{"formula": "W(Na) alloy at 850 K", "xc": "DFT (r2SCAN)", "free energy change per solute atom on segregation from the bulk to grain boundaries [eV]": -1.221, "lowest site segregation energy ΔE_seg [eV]": -1.445, "ΔV per solute atom [Å3]": 0.799}
{"formula": "Ta(N) alloy at 600 K", "xc": "DFT (r2SCAN)", "free energy change per solute atom on segregation from the bulk to grain boundaries [eV]": -0.738, "lowest site segregation energy ΔE_seg [eV]": -0.707, "ΔV per solute atom [Å3]": 6.428}